Simulation summary

Ba8Sb5I (I-4, #82) | r²SCAN+rVV10 | magnetization M 0.00 μB per atom
BaLa2Sc2Si2S (P4/nmm) | r2SCAN (remark: the magnetic order is undecided) | magnetization M 0.19 μB per atom
Hf3SnO7 (P21/c) | DD-r²SCANH with spin-orbit coupling | calculated band gap 3.69 eV
Ti2Al5Si (P-4m2, #115) | r2SCAN | bulk elastic modulus 121 GPa
SrGeO2 (P2_1/m, #11) | PBEsol | enthalpy of formation -2.16 eV/atom
ordered Mg0.25Zn0.75S (P-43m, #215) | r²SCAN+rVV10 | volume per atom 20.1 A^3/atom
Nd7ThRu8O24 (110) surface (Pm, #6) | r2SCAN | surface energy σ 1.51 J m-2
Ni15OsIr2Zn2 (R-3m, #166) | r2SCAN | bulk elastic modulus 223 GPa
BaSr11Fe8O24 (C2/m, #12) | r²SCAN+U, Reuss's bound at 300 K | bulk modulus at room temperature (Reuss average, r2SCAN+U) 112.9 GPa
Ta3C2N (10-12) surface (P6_3/mmc, #194) | r2SCAN | surface energy σ 2.61 J m-2
CaAlCrO4 (201) surface (Pnma, #62) | r2SCAN | surface energy σ 1.85 J m-2
Ti3S7 (P-3, #147) | r²SCAN+rVV10 | volume per atom 19.5 A^3/atom
CaLu2HfSe6 (Cmcm) | r2SCAN | crystallographic density Dx 6.13 g cm⁻³ | E_hull (compound itself excluded from the hull) 24 meV/atom | cohesive energy Ec 5.19 eV/atom
AlAs (Pbca) | r²SCAN+rVV10 | crystallographic density Dx 3.56 g cm⁻³ | E_hull (compound itself excluded from the hull) 82 meV/atom | cohesive energy Ec 3.93 eV/atom; vs measured: AlAs (F-43m): density 3.73 g/cm³ (300 K), cohesive energy 178 kcal/mol, or 3.86 eV per atom (four-coordinate structure)
E-phase TiNiSi | r2SCAN | crystallographic density Dx 5.75 g cm⁻³ | E_hull (compound itself excluded from the hull) -81 meV/atom | cohesive energy Ec 5.54 eV/atom | N(EF) 0.12 per eV per atom
double perovskite Sr2CaWO6 (011) surface (P2_1/c, #14) | r²SCAN+rVV10 (remark: perhaps lowered by a distortion) | surface energy σ 1.38 J m-2
LaTa2O5N (Pnma, #62) | HSE06 | calculated band gap 3.37 eV
NaLiBi2Se4 (P2/m, #10) | r²SCAN+rVV10 | volume per atom 25.2 A^3/atom
KNbTe2 (P-6m2, #187) | HSE06 | calculated band gap 1.05 eV
Sr2Ti6O13 (C2/m) | r²SCAN+U+rVV10 | magnetization M 0.00 μB per atom
CuAl2O3(OH) (P2_1/m, #11) | r²SCAN+D4 | shear modulus μ 79 GPa | tensile modulus 204 GPa
CdInAsTe (Pmc2_1, #26) | r²SCAN+rVV10 | crystallographic density Dx 5.73 g cm⁻³ | E_hull (compound itself excluded from the hull) 34 meV/atom | cohesive energy Ec 2.79 eV/atom
Ba4Sr12LaAsS16 (P-1, #2) | r²SCAN+rVV10 | shear modulus μ 33 GPa | tensile modulus 83 GPa
RbNa2Al4Ti6N13 (P-3m1) | r²SCAN+rVV10 | bulk elastic modulus 175 GPa
BiInO3 (R3c, #161) | PBEsol | enthalpy of formation -1.43 eV/atom
Ca2Lu3GaSi2O12 (100) surface (I4_1/acd, #142) | r2SCAN (remark: may be polar) | surface energy σ 1.73 J m-2
LiCa2YSeS3 (Pnma) | a learned potential, on a structure that the potential relaxed and DFT didn't | volume of the MLFF-optimized structure without DFT optimization 22.51 A^3/atom | MLFF formation energy E_form of the MLFF-optimised structure without DFT re-optimisation -2.253 eV/atom | MLIP energy above competing phases (MLIP-relaxed structure, no DFT relaxation) 25 meV/atom
LaAgPb2 (221) surface (P4/mmm, #123) | r2SCAN | E_vac − EF 3.31 eV
Y2CrO6 (001) surface (Pnma, #62) | r2SCAN | H adsorption energy at an anion site -0.54 eV
LiMo10N12 (P-31m) | r2SCAN | enthalpy of formation -0.50 eV/atom
Sc2In2S (R-3m, #166) | r2SCAN | magnetization M 0.00 μB per atom
SrSn2Bi (R-3m, #166) | r2SCAN | enthalpy of formation -0.42 eV/atom